When NaAlGeSe3 in P2_1/m, No. 11 is calculated with r²SCAN+rVV10, the electron effective mass is 0.35 m₀. We ran r2SCAN on Ba2Pt4Ge3As in P-4m2, No. 115 and found that its imaginary dielectric function ε2 (interband only) at 0.5 eV is 65, its imaginary dielectric function ε2 (interband only) at 0.75 eV is 32, its imaginary dielectric function ε2 (interband only) at 1 eV is 27, its imaginary dielectric function ε2 (interband only) at 1.25 eV is 27, its imaginary dielectric function ε2 (interband only) at 1.5 eV is 22 and its imaginary dielectric function ε2 (interband only) at 2 eV is 14. We ran r2SCAN on Ca2Pt6B in Fm-3m, No. 225 and found that its average Ca Bader charge is 1.37 e, its average Pt Bader charge is -0.52 e and its average B Bader charge is 0.40 e. When Pu2AsS in R-3m is calculated with r2SCAN, the spectral reflectance R(λ) at 450 nm is 31 %, the spectral reflectance R(λ) at 550 nm is 37 %, the spectral reflectance R(λ) at 633 nm is 35 % and the spectral reflectance R(λ) at 650 nm is 37 %. We ran r²SCAN with spin–orbit coupling on CsNaPb2Cl6 in R3, No. 146 and found that its magnitude of the valence-band spin splitting is 0.00 meV, its VB spin-splitting coefficient α is 0.15 eV Å, its conduction band spin-splitting energy is 380 meV and its spin-splitting coefficient α for conduction electrons is 1.7 eV Å. We ran r2SCAN on TiVIr6 in P4/mmm, No. 123 and found that its modulus of elasticity in shear is 214 GPa, its E-modulus is 529 GPa, its Poisson ratio (ν) is 0.24, its mass per unit volume is 18.5 g cm⁻³, its hydrostatic bulk modulus is 335 GPa and its universal elastic anisotropy (AU) is 0.44. We ran r²SCAN+rVV10 on Rb2PbThSe4 in P2/m, No. 10 and found that its electron effective mass along b is 0.54 m₀, its me* along [101] is 0.75 m₀ and its me* at 6° from [10−1] is 7.4 m₀. When VCrFe6 in Pm-3, No. 200 is calculated with r2SCAN, the vanadium electric field gradient (Vzz) is 0.00 ×10²¹ V/m², the chromium electric field gradient (Vzz) is 0.00 ×10²¹ V/m², the iron electric field gradient (Vzz) is -4.19 ×10²¹ V/m² and the Fe quadrupolar asymmetry parameter ηQ is 0.35. When BaSr2PbS4 in Imma, No. 74 is calculated with r²SCAN with spin–orbit coupling, the magnitude of the valence-band spin splitting is 0.00 meV, the VB spin-splitting coefficient α is 0.00 eV Å, the conduction band spin-splitting energy is 0.00 meV and the spin-splitting coefficient α for conduction electrons is 0.00 eV Å. We ran r2SCAN on Y4Ir3Ga16 in P4/mmm, No. 123 and found that its unscreened plasma frequency is 2.85 eV, its rms electron group velocity at EF is 6.45 ×10⁵ m/s, its product of electrical resistivity ρ and carrier mean free path λ is 42.3 ×10⁻¹⁶ Ω m², its minimum plasma frequency is 1.86 eV, its largest principal value of ωp is 3.23 eV and its resistivity scaling figure of merit ρλ for the best axis is 34.4 ×10⁻¹⁶ Ω m². When Y3PtAgAuIn3 in P-6 is calculated with r2SCAN, the B0 is 92 GPa. When K2UOSe3 in Immm, No. 71 is calculated with r²SCAN+rVV10, the 3p orbital population per K atom (occupied states) is 6.0, the mean energy of the filled potassium 3p states measured from the valence band edge is -13.14 eV, the 6d orbital population per U atom (occupied states) is 2.4, the mean energy of the filled uranium 6d states measured from the valence band edge is -3.72 eV, the 5f orbital population per U atom (occupied states) is 2.7 and the mean energy of the filled uranium 5f states measured from the valence band edge is -1.83 eV. When Sr4Ag5Zn2 in P2/m is calculated with r2SCAN, the 4d orbital population per Ag atom (occupied states) is 9.9, the centre of gravity of the occupied Ag 4d states with respect to the Fermi energy is -5.05 eV, the 3d orbital population per Zn atom (occupied states) is 10 and the centre of gravity of the occupied Zn 3d states with respect to the Fermi energy is -7.57 eV. When Sr6CdHf(BO3)6 in R-3, No. 148 is calculated with r2SCAN, the 2p orbital population per O atom (occupied states) is 5.1 and the mean energy of the filled oxygen 2p states measured from the valence band edge is -2.38 eV. We ran r2SCAN on SrAu6Bi2 in Immm, No. 71 and found that its CIE L* is 81, its color coordinate a* is -1, its b* (CIELAB color) is 0.00 and its C* is 1. When NaNi2NpO6 in R3, No. 146 is calculated with r²SCAN+U shifted to the HSE06 gap, the refractive index extrapolated to infinite wavelength is 2.26, the high-frequency relative permittivity is 5.09, the n(589 nm) is 2.40, the long-wavelength Δn is 0.031, the optical anisotropy Δn (589 nm) is 0.046 and the direct absorption edge (α = 1 μm⁻¹) is 2.48 eV.